DFT results

r2SCAN predicts that W3Si4C7 [R3m] (at 7.5 GPa) has an a of 3.061 Å, a c-axis length of 57.21 Å, a ρ of 8.028 g/cm3, a mean nearest-neighbour distance of 1.902 Å and an average W-site bond length (4 nearest neighbors) of 2.037 Å.
HSE06+D3 gives Ga2TeSe [P-3m1, No. 164] (at p = 4 GPa) an a of 3.830 Å, a c-axis length of 31.30 Å, a ρ of 5.781 g/cm3, a mean nearest-neighbour distance of 2.465 Å, a shortest Se nearest-neighbour distance of 2.464 Å and a d_max from Se to its first coordination shell of 2.466 Å.
PBE+U predicts that Mn2Hg2OF6 [Fd-3m, No. 227] has an a of 10.86 Å.
rVV10 gives InSnCrF6 [P3, No. 143] an a of 5.803 Å, a c-axis length of 4.948 Å, a ρ of 4.597 g/cm3 and a mean nearest-neighbour distance of 2.047 Å.